DFT results

compound	case	theory	remark	⁶⁷Zn C_Q [MHz]
low-density non-crystalline InGaZnO₄ (mass density 4.75 g/cm³)	Zn atom (bonded to 3 O at 1.84 to 1.99 Å), defect-free, quenched sample 6	LAK on r²SCAN geometries	such values missed their lab check; a learned potential made the glass	51.5